According to PBEsol, KTi2CP (space group P4mm) (-0.75% biaxial strain in the (110) plane) has a lowest optical phonon at the zone centre (negative if imaginary) of 86.14 cm⁻¹.
According to PET-OMat-S (machine-learned potential), NiCuAl (space group P3m1, No. 156) has a bulk modulus of 134 GPa.
According to PBEsol, B20 osmium monosilicide has a calculated band gap of 0.5 eV. Measurements on it find a band gap of 0.34 eV (cubic).
According to PET-OMat-S+D3(BJ) (machine-learned potential), cubic calcium hafnate has a volume of 14 Å³/atom.
According to B3PW91, CsPbI2Br (space group P4/mmm, No. 123) has a calculated band gap of 2.1 eV.
At the PBE+D3(BJ) level, W2V2S7Se (space group Pm, No. 6) (on the lattice of W2Mo2S7Se) shows a density of states within about 0.4 eV of the Fermi level of 0.453 states/eV per atom.
At the PBEsol level, In2GaAlO6 (space group R3, No. 146) shows a formation energy of -2.0 eV/atom.
At the PBEsol level, CsLaNF (space group R3m, No. 160) (+3% uniaxial strain along [11-20]) shows a calculated smallest direct gap of 1.358 eV.
At the r2SCAN level, KCoSiO4 (space group Cc, No. 9) shows a magnetic moment of 0.0 μB/atom.
According to PBE+D3(BJ), InGa3S4 (space group P3m1, No. 156) has a formation energy of -0.7 eV/atom.
At the PBE level, HfSnSe4 (space group R-3m, No. 166) shows a density of states within about 0.2 eV of the Fermi level of 0.386 states/eV per atom.
At the PBEsol level, CuAu-type InGaP2 shows a lowest optical phonon at the zone centre (negative if imaginary) of 78.37 cm⁻¹.
At the PET-OMat-S (machine-learned potential) level, C15 TaV2 (space group Fd-3m) (+1.6% uniaxial strain along [111], other dimensions held) shows an energy relative to the unstrained cell of 2.715 meV/atom and a uniaxial stress, positive in tension of 3.527 GPa.
According to r2SCAN+D3(BJ), Ga2S2Te (space group I41md, No. 109) has a formation energy of -0.7 eV/atom.
According to PET-OMAD-S (machine-learned potential), stumpflite (PtSb) (-1% biaxial strain in the (11-20) plane) has a lowest optical phonon at the zone centre (negative if imaginary) of 46.29 cm⁻¹.
At the PBE level, Pb3ZrTi2O9 (space group P4mm, No. 99) shows an electron effective mass of 0.97 m_e.